Computed values

| formula | symmetry | case | functional | remark | mean distance from H to 4 Sc neighbours (for the defect's H) [Å] |
|---|---|---|---|---|---|
| cubic Sc2O3 | Ia-3 | vacancy of O next to interstitial H, charge +1, C1 symmetry | HSE06 at r2SCAN's lattice | the H fills the vacancy | 2.226 |